DFT-r2SCAN predicts that Sc3AsS3 (Cm) has a theoretical band-gap energy of 1.9 eV.
DFT-HSE06 predicts that W₂Co₃PtNi₂ (Pmm2) (keeping the Fe₂Co₃PtNi₂ lattice) has a theoretical band-gap energy of 0.0 eV.